First-principles data

With AFQMC on the volume (with the RPA's size correction), we obtain for TlO(OH) [Pmn21] an auxiliary-field QMC bulk modulus B of 119.4 GPa, a V_AFQMC of 11.08 Å³ per atom and a relative change in cell volume on going from DFT to auxiliary-field QMC of -1.9 %.